Zr10Ti2PdIn3 (P4mm), middle pair by HSEsol -> mean density of states in a window of roughly ±0.4 eV centred on E<sub>F</sub> 0.856 states/eV per atom
LaYAgZn (P4mm), neutral Ag interstitial, 32-atom cell by r2SCAN+SOC -> mean density of states in a window of roughly ±0.4 eV centred on E<sub>F</sub> 0.798 states/eV per atom